{"compound": "Ba4ZnO (010)", "space_group": "Cmcm", "method": "DFT (r2SCAN)", "E_vac − EF [eV]": 2.3}
{"compound": "Sn5Te7", "space_group": "C2/m", "system": "(101) surface", "method": "DFT (PBEsol)", "E_vac − EF [eV]": 4.9}
{"compound": "V3Co20B6 (111)", "space_group": "Fm-3m", "method": "DFT (r2SCAN)", "E_vac − EF [eV]": 4.6}
{"compound": "Mn2VO5 (102)", "space_group": "Pnma", "method": "r²SCAN+rVV10", "E_vac − EF [eV]": 5.4}
{"compound": "AgTe5 (011)", "space_group": "Cmcm", "method": "r²SCAN+rVV10", "E_vac − EF [eV]": 4.9}
{"compound": "Zr4CoPd (100)", "space_group": "I422", "method": "DFT (r2SCAN)", "E_vac − EF [eV]": 3.7}
{"compound": "MnNi3Ge2 (0001)", "space_group": "P6_3/mmc", "method": "DFT (r2SCAN)", "E_vac − EF [eV]": 4.7}
{"compound": "hcp Hf (10-13)", "space_group": "P6_3/mmc", "method": "DFT (r2SCAN)", "E_vac − EF [eV]": 3.5, "experiment": "Hf (hcp, P63/mmc): work function = 3.6 eV (polycrystal)"}
{"compound": "Li2Mg2Cu (0001)", "space_group": "R-3m", "method": "DFT (LDA)", "E_vac − EF [eV]": 2.7}
{"compound": "Zr5Hg3 (301)", "space_group": "I4/mcm", "method": "DFT (r2SCAN)", "E_vac − EF [eV]": 3.8}
{"compound": "Dy3Cu2Ga3", "space_group": "Cmcm", "system": "(021) surface", "method": "DFT (r2SCAN)", "E_vac − EF [eV]": 2.8}
{"compound": "CaPt3Si2 (201)", "space_group": "C2/m", "method": "DFT (r2SCAN)", "E_vac − EF [eV]": 3.6}
{"compound": "Sc3Ni2 (10-10)", "space_group": "R-3", "system": "without spin polarization", "method": "DFT (r2SCAN)", "E_vac − EF [eV]": 3.5}
{"compound": "Ta6CN2 (11-21)", "space_group": "P-31m", "method": "DFT (r2SCAN)", "E_vac − EF [eV]": 4.3}